Simulation summary

Formula, Symmetry, Case, Functional, Remark, Result
AlAgY, P31m, "Pb at the Ag position (next to 6 Al and 3 Y), 1 in 9", DFT-PBEsol, -, electronic DOS in a window of about ±0.4 eV centered on the Fermi energy 0.497 states/eV per atom
SnHf3S4Se4, P3m1, "Sb at the S position (site 2 of 4), 1 in 12", DFT (LDA), doubtful: it includes the strain energy of another functional's geometry, energy of substitution 3.00 eV
(010) RhMg2Ca surface, Pnma, 7.8 Å film, DFT-PBEsol, -, electronic DOS in a window of about ±0.2 eV centered on the Fermi energy 0.496 states/eV per atom
HgAsP, -, "thin film exposing the (11-20) face, about 9 Å thick (on the ordered crystal's own axes), with Sb for the outermost P", DFT (r2SCAN), -, IP 4.68 eV
(11-20) NiSiP2 surface, P3m1, 5.2 Å film, DFT-PBEsol, -, electronic DOS in a window of about ±0.2 eV centered on the Fermi energy 0.375 states/eV per atom
Nb2CSe2, -, "P at the C position in a sheet, 1 in 9", DFT (r2SCAN), -, lattice parameter along the a axis 3.376 Å; thickness excluding van der Waals radii 5.962 Å; avg. dopant–NN distance (6 neighbors) 2.487 Å; change in the in-plane area per atom 2.507 %
Ga2ZnPoTe3, Cm, -, DFT (r2SCAN), doubtful, electron effective mass m* 0.10 m0
Sn2SiN4, Imma, -, PET-OMAD-S+D3(BJ) (machine-learned potential), -, VRH shear modulus G 137.6 GPa; Hill Young's modulus EH 339.8 GPa; highest phonon frequency at q = 0 for the cell used in the calculation 814.8 cm-1; mixing energy relative to Si3N4 and Sn3N4 in the Fd-3m structure 113.8 meV per atom; Poisson's ratio (Voigt–Reuss–Hill average) 0.235; empirically predicted hardness HV 20.78 GPa
MgK2GeS4, I-42m, -, DFT (LDA), -, theoretical minimum vertical band gap 2.842 eV
Ru6Ge2Si, P-62m, -, PBEsol+SOC, -, electronic DOS in a window of about ±0.4 eV centered on the Fermi energy 1.193 states/eV per atom
Bi2FeZr3Sc3, P-62m, "neutral Sc-on-Zr antisite, 27-atom cell", DFT-PBEsol, -, electronic DOS in a window of about ±0.4 eV centered on the Fermi energy 1.128 states/eV per atom
Y3Ir2Pd, Cmmm, "neutral Ir vacancy, 24-atom cell, from the pure elements", DFT (LDA), doubtful: it includes the strain energy of another functional's geometry, formation energy E_f 1.46 eV
CaLa2Pd, Pnma, -, PET-OMAD-S (machine-learned potential), -, E_f -0.43 eV atom⁻¹
NbAu2, I4/mmm, -, rVV10+SOC, without LO-TO splitting, highest optical phonon frequency at Γ 189 cm-1
AgAlTe2, I-42d, "Ge substituting for Te, 1 in 16", DFT (r2SCAN), -, energy of substitution 2.33 eV
L12 Pt3Cr, -, "Sb at the Cr position, 1 in 8", DFT-PBEsol, -, electronic DOS in a window of about ±0.4 eV centered on the Fermi energy 1.062 states/eV per atom; spin polarization near the Fermi level 57.76 %; largest local spin magnetic moment μ_spin 2.844 μB
Ti2TaBi, P4/mmm, "(110) surface, 9.8 Å film", DFT (r2SCAN), -, WF 4.22 eV
(010) AlIn2P3 surface, Cmc21, 10.5 Å film, r²SCAN+SOC, doubtful: it includes the strain energy of another functional's geometry, E_surf 0.66 J/m²
(100) ScBaP surface, P4/nmm, 10.5 Å film, DFT (LDA), -, electronic DOS in a window of about ±0.2 eV centered on the Fermi energy 1.133 states/eV per atom
Pd2Ti, I4/mmm, "Fe at the Pd position, 1 in 18", DFT (r2SCAN), -, energy of substitution 1.25 eV
Hf4Si4TeS3, I4mm, -, PET-OMat-S (machine-learned potential), doubtful: it relaxed to a cell whose proportions differ from the given one's by over 8%, VRH shear modulus G 52.70 GPa; Hill Young's modulus EH 123.8 GPa; highest phonon frequency at q = 0 for the cell used in the calculation 407.0 cm-1; mixing energy relative to HfSiS and HfSiTe in the P4/nmm structure 37.17 meV per atom; Poisson's ratio (Voigt–Reuss–Hill average) 0.174; polycrystalline P-wave velocity 4.234 km/s
(11-20) Ru3Nb2Ti surface, P-3m1, 6.6 Å film, DFT (r2SCAN), -, average nearest-neighbor distance 2.632 Å; film thickness measured between the outermost atomic centers 4.591 Å; minimum interatomic distance 2.558 Å
MnAgAl2, P4/mmm, -, DFT (r2SCAN), -, electronic DOS in a window of about ±0.4 eV centered on the Fermi energy 0.350 states/eV per atom; spin polarization near the Fermi level -9.81 %; largest local spin magnetic moment μ_spin 3.111 μB
Y3O, P6322, "neutral Y self-interstitial, 24-atom cell, Y-rich", DFT (r2SCAN), -, formation energy E_f 2.46 eV